Simulation summary

Calculations on LuO₃Y (R3c) with GGA-PBEsol yield a bulk modulus of 153 GPa. Calculations on Pt₃SSe₃Te₂ (P3m1) with LDA yield a density of states within about 0.4 eV of the Fermi level of 0.324 states/eV per atom. Calculations on ordered W₀.₁₂₅Mo₀.₈₇₅N (Cm) with SCAN yield a density of states within about 0.4 eV of the Fermi level of 0.372 states/eV per atom. Calculations on antifluorite sodium telluride(1 1 0) (d_slab = 10.2 Å) with LDA yield an ionization energy of 4.68 eV.